{"formula": "reaction Ti(CH3CH(CH3)O)2* + H* → Ti(CH3CH(CH3)O)* + CH3CH(CH3)OH* on Si/Ti-terminated Ti5Si3(0001)", "xc": "rev-vdW-DF2", "remark": "the program warned about an electronic state", "titanium-oxygen distance in the activated complex (bond being broken) [angstrom]": 3.33, "O-H bond length in the transition state (forming bond) [angstrom]": 1.25, "rigid-slab imaginary frequency at the first-order saddle point, given as a positive number [cm-1]": 1275, "net Bader charge of the adsorbate at the transition state [e]": 0.04, "zero-point energy correction to the forward activation energy [eV]": -0.08}